First-principles data

LAK on r2SCAN geometries run on amorphous In-Zn oxide (In:Zn = 1:2), O atom (bonded to 2 In and 2 Zn; 2.87 Å from the defect) (the higher in coupling of 2 such) at an O vacancy holding one H (charge -1; as H on metal; the missing O was bonded to 2 In and 2 Zn; nearest metals Zn at 1.9 Å, In at 2.1 Å, Zn at 2.4 Å, In at 2.5 Å and Zn at 2.9 Å) (remark: such values missed their lab check; a learned potential made the glass; it may ionize in a larger cell; metals trap two of the electrons, and in HSE06 such forms are almost never as stable as charge +1; includes a lasting rearrangement of the glass) finished: oxygen-17 quadrupolar coupling C_Q = 2.87 MHz
HSE06 run on cubic MgZn7Se8 in F-43m, Pt_i defect, chemically ordered alloy (remark: a lower state may be missing; spin-orbit coupling matters here, and is left out; less sure for a partly filled d or f shell; a charge may not be stable; the host's gap may be too narrow; this method missed its lab check) finished: transition level ε(+1/+2) measured from the VBM = 0.17 eV, transition level ε(+1/+2) measured down from the CBM = 2.33 eV
optB86b-vdW run on a bilayer of PtSSe (S-Pt-Se from the bottom) on ZrS2 in AbC CbA stacking, sites lettered from the bottom, anions in capitals, strained to a common lattice (remark: not checked against measurements; sensitive to the choice of valence shells) finished: E − E(AbC AcB) = 81.14 meV per unit cell, vertical distance between the nearest atomic planes of adjacent layers = 3.490 Å
r2SCAN on HSE06 geometries run on rutile stannic oxide, Hg_Sn defect, charge +1, spin 1/2, about C2h symmetry, nucleus: O with 1 Hg at 2.05 Å and 2 Sn at 2.09 to 2.13 Å, 2.65 Å from the atom with the most spin, mean of 2 alike (remark: in a test radical the isotropic part was over 25% off the all-electron value) finished: ¹⁷O Fermi contact term = -11.5 MHz, ¹⁷O anisotropic HFCC A_aniso (A∥ = A_iso + 2A_aniso) = -7.86 MHz
PBEsol run on diffusion of the pair of substitutional Zn and a vacancy on Ni sites along the Σ5 (310)[001] symmetric tilt grain boundary in CsCl-type NiAl (remark: not checked against measurements; a lower path may exist) finished: ΔE_m ([001]) = 1.46 eV, ΔE_m ([1-30]) = 3.65 eV, lowest activation energy for migration along the boundary minus that in the bulk = -1.21 eV, migration barrier in the easiest direction minus the bulk's, plus the segregation energy = -2.38 eV
r2SCAN on PBEsol geometries run on cubic tantalum metal in Im-3m, Cl on an interstitial site at the 1/2⟨111⟩ dislocation of screw character, b = 1/2⟨111⟩, line direction ⟨111⟩, defect spacing of 8.5 Å along the line (remark: this method missed its lab check) finished: defect–dislocation binding energy, positive for attraction = 0.58 eV
r2SCAN ΔSCF run on tetragonal STO in I4/mcm, Nb_Ti defect, charge +1, atom: O with 1 Nb at 1.96 Å, 1 Ti at 2.01 Å and 4 Sr at 2.67 to 2.94 Å, 2.0 Å from the defect (remark: such values missed their lab check) finished: O 1s BE shift referenced to the same crystallographic site in the pristine host = 0.32 eV, O 1s binding energy minus its site-averaged value in the defect-free lattice = 0.32 eV, initial-state term of ΔE_B(O 1s) (defective minus perfect crystal, same site) = 0.26 eV, final-state term of the O 1s CLS (referenced to the equivalent site in the defect-free bulk) = 0.06 eV
LAK on r2SCAN geometries run on a-InGaZnO (In:Ga:Zn = 3:1:1), O atom (bonded to 3 In and 1 Ga; 3.04 Å from the defect) at interstitial H (charge -1; as a hydroxyl; nearest metals Ga at 2.5 Å, In at 2.7 Å, Ga at 2.7 Å, In at 2.9 Å and Ga at 3.1 Å) (remark: such values missed their lab check; a learned potential made the glass; it may ionize in a larger cell; metals trap two of the electrons, and in HSE06 such forms are almost never as stable as charge +1; includes a lasting rearrangement of the glass) finished: oxygen-17 quadrupolar coupling C_Q = 1.75 MHz